First-principles data

NaTi17Ta3C14O10 (P-3m1)
functional: DFT-r2SCAN
modulus of rigidity: 69 GPa
Young's modulus (Y): 171 GPa

ThCr2Si2-type Co₂SrSi₂ (I4/mmm)
functional: DFT-PBEsol
modulus of rigidity: 69 GPa
Young's modulus (Y): 165 GPa